DFT results

r2SCAN+rVV10 run on Sb(SeO3)2 (R3, no. 146) finished: average Bader charge of Sb = 2.61 e, average Bader charge of Se = 2.06 e, average Bader charge of O = -1.12 e
DFT-r2SCAN run on Ca-Rh-Al compound Ca2Rh2Al3 (C2/m, no. 12) finished: average Bader charge of Ca = 1.35 e, average Bader charge of Rh = -3.07 e, average Bader charge of Al = 1.15 e
r2SCAN+U run on TiW3(PO4)6 (P1) finished: average Bader charge of Ti = 2.54 e, average Bader charge of W = 2.94 e, average Bader charge of P = 3.92 e, average Bader charge of O = -1.45 e
DFT-r2SCAN run on Ca-Mg-In compound CaMgIn2 (P4/mmm, no. 123) finished: average Bader charge of Ca = 1.30 e, average Bader charge of Mg = 1.47 e, average Bader charge of In = -1.39 e
r2SCAN+rVV10 run on K4RaCl6 (Cmcm) finished: average Bader charge of K = 0.85 e, average Bader charge of Ra = 1.65 e, average Bader charge of Cl = -0.84 e
r2SCAN+rVV10 run on TlInSnBr6 (thallium indium tin bromide) (P312, no. 149) finished: average Bader charge of Tl = 0.73 e, average Bader charge of In = 1.54 e, average Bader charge of Sn = 1.20 e, average Bader charge of Br = -0.58 e
r2SCAN+rVV10 run on CsAgZn2Cl6 (cesium silver zinc chloride) (C2/c, no. 15) finished: average Bader charge of Cs = 0.88 e, average Bader charge of Ag = 0.63 e, average Bader charge of Zn = 1.18 e, average Bader charge of Cl = -0.65 e
DFT-r2SCAN run on Li2B4O7 (I4_1cd, no. 110) finished: average Bader charge of Li = 0.92 e, average Bader charge of B = 2.43 e, average Bader charge of O = -1.65 e
r2SCAN+rVV10 run on Ba4Bi2As (C2/m) finished: average Bader charge of Ba = 1.23 e, average Bader charge of Bi = -1.56 e, average Bader charge of As = -1.80 e
DFT-r2SCAN run on Mg-Zr-In compound MgZr9In2 (P4/mmm, no. 123) finished: average Bader charge of Mg = 1.42 e, average Bader charge of Zr = 0.17 e, average Bader charge of In = -1.49 e
DFT-r2SCAN run on Y-In compound Y5In4 (P6_3/mcm, no. 193) finished: average Bader charge of Y = 1.41 e, average Bader charge of In = -1.76 e
r2SCAN+U run on Mn3Cr3Sn2O16 (manganese chromium tin oxide) (Cm, no. 8) finished: average Bader charge of Mn = 2.00 e, average Bader charge of Cr = 2.07 e, average Bader charge of Sn = 2.60 e, average Bader charge of O = -1.09 e
DFT-r2SCAN run on CuMn2S4 (copper manganese sulfide) (Fd-3m, no. 227) finished: average Bader charge of Cu = 0.62 e, average Bader charge of Mn = 1.35 e, average Bader charge of S = -0.83 e
DFT-r2SCAN run on Y-Ag-Zn compound Y3Ag2Zn (P4/mmm, no. 123) finished: average Bader charge of Y = 1.55 e, average Bader charge of Ag = -1.58 e, average Bader charge of Zn = -1.50 e
DFT-r2SCAN run on Ba-Au-Zn compound Ba6AuZn5 (Cmmm, no. 65) finished: average Bader charge of Ba = 1.08 e, average Bader charge of Au = -1.39 e, average Bader charge of Zn = -1.02 e
DFT-r2SCAN run on Hf2InC MAX phase (P63/mmc) finished: average Bader charge of Hf = 1.62 e, average Bader charge of In = -0.93 e, average Bader charge of C = -2.31 e
DFT-r2SCAN run on NaTlSnF6 (P312) finished: average Bader charge of Na = 0.91 e, average Bader charge of Tl = 0.94 e, average Bader charge of Sn = 2.82 e, average Bader charge of F = -0.78 e
r2SCAN+rVV10 run on Rb3CaGe2Cl9 (P-3m1, no. 164) finished: average Bader charge of Rb = 0.90 e, average Bader charge of Ca = 1.56 e, average Bader charge of Ge = 1.20 e, average Bader charge of Cl = -0.74 e
DFT-r2SCAN run on Au-Sn compound AuSn (Pnma, no. 62) finished: average Bader charge of Au = -0.71 e, average Bader charge of Sn = 0.71 e
DFT-r2SCAN run on La2Ni4Sn3Sb (P-4m2) finished: average Bader charge of La = 1.53 e, average Bader charge of Ni = -0.55 e, average Bader charge of Sn = -0.18 e, average Bader charge of Sb = -0.30 e
DFT-r2SCAN run on Ru-Pd-Pt compound RuPd2Pt (P4mm, no. 99) finished: average Bader charge of Ru = 0.34 e, average Bader charge of Pd = -0.05 e, average Bader charge of Pt = -0.23 e
r2SCAN+rVV10 run on C20H10ClFN2O (P-1) finished: average Bader charge of C = 0.19 e, average Bader charge of H = 0.09 e, average Bader charge of O = -1.21 e, average Bader charge of N = -1.27 e, average Bader charge of Cl = -0.25 e, average Bader charge of F = -0.69 e
r2SCAN+U run on NiAlAtO6 (P4_2nm, no. 102) finished: average Bader charge of Ni = 1.43 e, average Bader charge of Al = 2.60 e, average Bader charge of At = 3.30 e, average Bader charge of O = -1.22 e
DFT-r2SCAN run on URh2B2C (I4/mmm, no. 139) finished: average Bader charge of U = 1.87 e, average Bader charge of Rh = -0.50 e, average Bader charge of B = 0.73 e, average Bader charge of C = -2.32 e
r2SCAN+rVV10 run on AgBiNiTe3 (silver bismuth nickel telluride) (Pnma, no. 62) finished: average Bader charge of Ag = 0.12 e, average Bader charge of Bi = 0.57 e, average Bader charge of Ni = -0.01 e, average Bader charge of Te = -0.23 e
DFT-r2SCAN run on ZnMoO4 (zinc molybdenum oxide) (C2/m, no. 12) finished: average Bader charge of Zn = 1.47 e, average Bader charge of Mo = 2.75 e, average Bader charge of O = -1.05 e
DFT-r2SCAN run on C36 ThMg2 (P6_3/mmc, no. 194) finished: average Bader charge of Th = -0.40 e
r2SCAN+rVV10 run on Cs3Nb2Cl9 (cesium niobium chloride) (P6_3/mmc, no. 194) finished: average Bader charge of Cs = 0.88 e, average Bader charge of Nb = 1.79 e, average Bader charge of Cl = -0.69 e
r2SCAN+rVV10 run on C2H3CuN4S (P21/c) finished: average Bader charge of Cu = 0.65 e, average Bader charge of C = 0.55 e, average Bader charge of N = -0.46 e, average Bader charge of H = 0.08 e, average Bader charge of S = -0.14 e
r2SCAN+rVV10 run on Ca2Sc2Sb2P (I4/mmm, no. 139) finished: average Bader charge of Ca = 1.42 e, average Bader charge of Sc = 1.55 e, average Bader charge of Sb = -1.93 e, average Bader charge of P = -2.07 e
r2SCAN+rVV10 run on TlYS2 (thallium yttrium sulfide) (R-3m, no. 166) finished: average Bader charge of Tl = 0.62 e, average Bader charge of Y = 2.02 e, average Bader charge of S = -1.32 e
DFT-r2SCAN run on YFe2Al2C (yttrium iron aluminum carbide) (P4/mmm, no. 123) finished: average Bader charge of Y = 1.55 e, average Bader charge of Fe = -0.71 e, average Bader charge of Al = 0.60 e, average Bader charge of C = -1.34 e